{"compound": "CoCl₃", "space_group": "C2/m", "method": "r²SCAN+rVV10", "remark": "doubtful", "hole effective mass (harmonic mean over directions) [mₑ]": 3.031}
{"compound": "LiCrBr4", "space_group": "P2/m", "system": "sheet, 3 layers", "method": "HISS", "remark": "doubtful", "hole effective mass (harmonic mean over directions) [mₑ]": 0.964}
{"compound": "Mg3HfTiMnN6", "space_group": "C2", "method": "DFT-PBEsol", "remark": "doubtful: the gap is so narrow that the bands may be inverted", "hole effective mass (harmonic mean over directions) [mₑ]": 0.377}
{"compound": "Bi3SbS2Se2Te2", "space_group": "Pm", "method": "r²SCAN+D3(BJ)", "hole effective mass (harmonic mean over directions) [mₑ]": 0.222, "ΔE_mix vs. P21/m Sb₂SSeTe and P21/m Bi₂SSeTe [meV per atom]": 8.617}
{"compound": "alpha-GaTe", "system": "atomically thin sheet, 1 layer thick", "method": "rev-vdW-DF2", "hole effective mass (harmonic mean over directions) [mₑ]": 0.329}
{"compound": "PdN₂O₆", "space_group": "P2₁/c", "method": "r²SCAN+rVV10", "hole effective mass (harmonic mean over directions) [mₑ]": 3.489}
{"compound": "InAl₄AsSb₄", "space_group": "R3m", "method": "DFT (r2SCAN)", "hole effective mass (harmonic mean over directions) [mₑ]": 0.185}
{"compound": "TeP₂O₆F₂", "space_group": "P3̄", "method": "mTASK", "hole effective mass (harmonic mean over directions) [mₑ]": 2.812}
{"compound": "BaMgGe", "space_group": "Pnma", "method": "DFT (r2SCAN)", "remark": "doubtful: the gap is so narrow that the bands may be inverted", "hole effective mass (harmonic mean over directions) [mₑ]": 0.200}
{"compound": "Li₆TaBiO₈", "space_group": "Fmm2", "method": "AM05", "remark": "doubtful", "hole effective mass (harmonic mean over directions) [mₑ]": 2.573}
{"compound": "CsClF₂", "space_group": "C2/m", "method": "TPSS", "remark": "doubtful", "hole effective mass (harmonic mean over directions) [mₑ]": 6.160}
{"compound": "TeO₃", "space_group": "C2/m", "method": "rVV10", "remark": "doubtful", "hole effective mass (harmonic mean over directions) [mₑ]": 2.966}
{"compound": "Sr₂TeSeV₄O₁₆", "space_group": "C2/m", "method": "SCAN+rVV10", "remark": "doubtful", "hole effective mass (harmonic mean over directions) [mₑ]": 2.456}
{"compound": "BeHg₃TeS₃", "space_group": "Amm2", "method": "DFT (r2SCAN)", "hole effective mass (harmonic mean over directions) [mₑ]": 0.117, "ΔE_mix vs. Amm2 BeHg₃Te₄ and Amm2 BeHg₃S₄ [meV per atom]": -11.89}
{"compound": "MgCd2Zn3O6", "space_group": "P31m", "method": "hybrid DFT (HSE06)", "hole effective mass (harmonic mean over directions) [mₑ]": 0.775}
{"compound": "LaAlO₃", "space_group": "Imma", "method": "DFT-PBEsol", "remark": "doubtful", "hole effective mass (harmonic mean over directions) [mₑ]": 1.543}
{"compound": "In4Al2P3As3", "space_group": "R3", "method": "DFT-PBEsol", "hole effective mass (harmonic mean over directions) [mₑ]": 0.143}
{"compound": "Pb4SSe3", "space_group": "C2/m", "method": "SCAN", "remark": "doubtful", "hole effective mass (harmonic mean over directions) [mₑ]": 0.135}
{"compound": "Na2CdSiSe2S2", "space_group": "C2", "method": "DFT (LDA)", "hole effective mass (harmonic mean over directions) [mₑ]": 0.721, "ΔE_mix vs. I4̄2m Na₂CdSiSe₄ and I4̄2m Na₂CdSiS₄ [meV per atom]": 3.153}
{"compound": "Ag₂SiSe₃", "space_group": "P2₁/c", "method": "DFT-PBEsol", "hole effective mass (harmonic mean over directions) [mₑ]": 0.915, "shear modulus (VRH average) [GPa]": 14.37, "E_Hill [GPa]": 38.25, "VRH Poisson's ratio": 0.331, "longitudinal sound speed in the polycrystalline material [km/s]": 3.151}
{"compound": "K₄AuCuAs₂", "space_group": "C2/m", "method": "DFT (r2SCAN)", "hole effective mass (harmonic mean over directions) [mₑ]": 1.710, "shear modulus (VRH average) [GPa]": 12.02, "E_Hill [GPa]": 30.99, "VRH Poisson's ratio": 0.289, "longitudinal sound speed in the polycrystalline material [km/s]": 3.126, "v_t (polycrystal) [km/s]": 1.704}
{"compound": "SrY₂O₄", "space_group": "Cmcm", "method": "DFT (LDA)", "remark": "doubtful", "hole effective mass (harmonic mean over directions) [mₑ]": 1.374}
{"compound": "Sr₄MgZnSbAs₃", "space_group": "Cm", "method": "DFT-PBEsol", "hole effective mass (harmonic mean over directions) [mₑ]": 0.273, "ΔE_mix vs. Cm Sr₄MgZnSb₄ and Cm Sr₄MgZnAs₄ [meV per atom]": 6.543}
{"compound": "Po₂Bi₂S", "space_group": "R3̄m", "method": "HSE06+D3", "remark": "doubtful: the gap is so narrow that the bands may be inverted", "hole effective mass (harmonic mean over directions) [mₑ]": 0.074}